Compound, Space group, Functional, Remark, Result
rhombohedral PSY2, R-3m, r²SCAN, -, resistivity at 300 K of a square wire 8 nm wide in r2SCAN 34.7 μΩ cm
monoclinic CuLu4Te8, Pm, r2SCAN+rVV10, -, energy of formation -1.1 eV per atom
monoclinic BIO6Sr2, Pm, r²SCAN, -, density 4.59 g/cm³; cohesive energy 4.95 eV/atom
defect chalcopyrite CdGa2S4, I-4, a fit to the RPA's screening (on r2SCAN's bands), -, inverse range of the screening 1.25 Å⁻¹
rhombohedral MgPb3Te5Zn, R3m, r2SCAN with spin-orbit coupling, -, share of the conduction edge's spins on one axis in r2SCAN 50 %; spin splitting at the conduction edge in r2SCAN 303 meV; share of the valence edge's spins on one axis in r2SCAN 50 %; spin splitting at the valence edge in r2SCAN 247 meV; linear coefficient of the conduction edge's spin splitting in r2SCAN 2.81 eV Å
monoclinic NaO6ScTi2, Pc, r²SCAN, -, density 4.13 g/cm³; energy above competing phases 17 meV/atom; cohesive energy 6.42 eV/atom
WMo2Te6, P-6m2, "a calculation of effective masses (r2SCAN on HSE06+D3's structure, without spin-orbit coupling)", or more, hole mass in the heaviest direction 50 mₑ
tetragonal BiCuOS, P4/nmm, "a calculation of effective masses (r2SCAN on HSE06's structure, without spin-orbit coupling)", -, mean hole mass 1.02 mₑ; density-of-states mass of the electrons 0.33 mₑ; electron mass in the lightest direction 0.25 mₑ; electron mass in the heaviest direction 0.69 mₑ; electrons' distance to the next band at their edge 0.20 eV; density-of-states mass of the holes 3.26 mₑ
orthorhombic ClNO2, Pmmn, optB86b-vdW, -, volume 19 Å³ per atom
hexagonal AuCsSe, P63/mmc, r2SCAN+rVV10, -, density 7.26 g/cm³; energy above competing phases 86 meV/atom; cohesive energy 3.20 eV/atom; states at Fermi level 0.03 per eV per atom
rhombohedral Ge3La3Ni2, R-3m, r²SCAN, -, theoretical band gap 0.0 eV
cubic Cl6Cs2InSb, Fm-3m, "a calculation of effective masses (r2SCAN on HSE06's structure, without spin-orbit coupling)", or more, "holes' distance to the next band at their edge 3.00 eV; holes' least distance to the next band, among the states near their edge 3.00 eV"